Simulation summary

KEu2Cd2Sb3 [Pnma] was studied in r2SCAN+rVV10, where its mean Bader atomic volume of potassium equals 21.6 Å^3, its mean Bader atomic volume of europium equals 22.4 Å^3, its mean Bader atomic volume of cadmium equals 24.0 Å^3 and its mean Bader atomic volume of antimony equals 42.1 Å^3.
Within HSE06, amarantite Fe2O(SO4)2·7H2O is found to have a theoretical E_gap of 3.9 eV.